Calculated properties

Within r2SCAN+rVV10 with HSE06 band edges, Pm-3m TaIr3(110) on Pnma GdScO3(100) (remark: this method failed a lab check: a barrier's change between two metals on one substrate; 4f levels left out) is found to have a Φ_Bn of 2.64 eV and a Φ_Bp of 3.64 eV. a cubic ScS (100)/trigonal PtS2 (0001) stack was studied in r2SCAN+rVV10 with HSE06 band edges (remark: this method failed a lab check: a barrier's change between two metals on one substrate), where its Φ_Bn equals 0.588 eV and its Φ_Bp equals 0.611 eV. InAlAs2 (110) with a Ru overlayer was studied in r2SCAN with HSE06 band edges (remark: this method failed a lab check: a barrier's change between two contacts on one III–V crystal; this method failed a lab check: a barrier's change between two nitrides or other such compounds on Si or Ge), where its Φ_Bn equals 0.202 eV and its Φ_Bp equals 1.16 eV. a cubic HfN (100)/chalcopyrite AgInTe2 (001) stack was studied in r2SCAN+rVV10 with HSE06 band edges (remark: this method failed a lab check: a barrier's change between two metals on one substrate), where its Φ_Bn equals 0.755 eV and its Φ_Bp equals 0.0414 eV. Fm-3m TiN(100) on Fm-3m LaP(100) was studied in r2SCAN+rVV10 with HSE06 band edges (remark: this method failed a lab check: a barrier's change between two metals on one substrate), where its Φ_Bn equals -0.429 eV and its Φ_Bp equals 0.503 eV. a tetragonal Sn (100)/perovskite LaLuO3 (100) stack was studied in r2SCAN+rVV10 with HSE06 band edges (remark: this method failed a lab check: a barrier's change between two metals on one substrate), where its Φ_Bn equals 2.99 eV and its Φ_Bp equals 3.56 eV. Within r2SCAN+rVV10 with HSE06 band edges, I4/mmm TiGa3(112) on Fm-3m Rb2S(110) (remark: this method failed a lab check: a barrier's change between two metals on one substrate) is found to have a Φ_Bn of 0.313 eV and a Φ_Bp of 2.65 eV. a cubic SrMg (110)/zinc-blende ZnTe (110) stack was studied in r2SCAN+rVV10 with HSE06 band edges (remark: this method failed a lab check: a barrier's change between two metals on one substrate), where its Φ_Bn equals 0.965 eV and its Φ_Bp equals 1.07 eV. Within r2SCAN+rVV10 with HSE06 band edges, a fcc Ag (110)/perovskite LaRhO3 (100) stack, coincidence cell 2 (remark: this method failed a lab check: a barrier's change between two metals on one substrate) is found to have a Φ_Bn of 0.979 eV and a Φ_Bp of 1.17 eV. P63/mmc Hf(10-11) on Pnma LaInO3(100) was studied in r2SCAN+rVV10 with HSE06 band edges (remark: this method failed a lab check: a barrier's change between two metals on one substrate), where its Φ_Bn equals 0.346 eV and its Φ_Bp equals 4.00 eV. Within r2SCAN+rVV10 with HSE06 band edges, Tl (0001) bonded to Y2SiO5 (001) (X2 oxyorthosilicate structure) is found to have a Φ_Bn of 2.84 eV. Within r2SCAN+rVV10 with HSE06 band edges, a fcc Au (100)/cubic ScPtSb (100) stack (remark: this method failed a lab check: a barrier's change between two metals on one substrate) is found to have a Φ_Bn of 0.799 eV and a Φ_Bp of -0.0224 eV. a tetragonal V8N (100)/antiperovskite Sr3BiN (110) stack was studied in r2SCAN+rVV10 with HSE06 band edges (remark: this method failed a lab check: a barrier's change between two metals on one substrate), where its Φ_Bn equals 0.0444 eV. Within r2SCAN+rVV10 with HSE06 band edges, a tetragonal CuAl2 (211)/tetragonal CdZnTe2 (100) [zincblende (110)] stack (remark: this method failed a lab check: a barrier's change between two metals on one substrate) is found to have a Φ_Bn of 0.720 eV and a Φ_Bp of 0.809 eV. CdTe (001) with a Nb overlayer was studied in r2SCAN with HSE06 band edges (remark: this method failed a lab check: a barrier's change between two contacts on one III–V crystal; this method failed a lab check: a barrier's change between two nitrides or other such compounds on Si or Ge), where its Φ_Bn equals 0.449 eV and its Φ_Bp equals 0.794 eV. a fcc Cu (111)/hexagonal InN (10-10) stack was studied in r2SCAN+rVV10 with HSE06 band edges (remark: this method failed a lab check: a barrier's change between two metals on one substrate), where its Φ_Bn equals -0.499 eV and its Φ_Bp equals 1.18 eV.